DFT-PBEsol run on Sr3S2Te (P-3m1, No. 164), in the unit cell of Ba3S2Te finished: theoretical band gap = 1.81 eV
DFT-r2SCAN run on ordered TiSi0.5Ge0.5O4 (I-4m2, No. 119) finished: electron band mass = 3.62 m₀
BEEF-vdW run on TiGeSi (Imm2, No. 44) finished: density of states within about 0.2 eV of the Fermi energy = 0.527 states/eV per atom, avg. Fermi velocity v_F = 5.624 10⁵ m/s
DFT-HSE06 run on Nb4W (I4/m, No. 87), (001) in-plane biaxial strain of +1.5% finished: theoretical band gap = 0.00 eV
DFT-PBEsol run on LaCoZn (P-6m2, No. 187) finished: formation energy = -0.09 eV per atom
DFT-r2SCAN run on AgNiGaAl (P4mm, No. 99) finished: in-plane ρλ product = 10.20 10⁻¹⁶ Ω m², c-axis resistivity–mean free path product = 11.22 10⁻¹⁶ Ω m²
DFT-HSE06 run on PdCu2 (Fd-3m) finished: volume = 13.0 Å³/atom
DFT-r2SCAN run on La3AuGa2 (P4/mmm, No. 123), (001) in-plane biaxial strain of -2.25% finished: density of states within about 0.2 eV of the Fermi energy = 0.802 states/eV per atom, strain energy = 4.369 meV atom⁻¹, mean in-plane stress σ_∥ (positive = tensile) = -1.247 GPa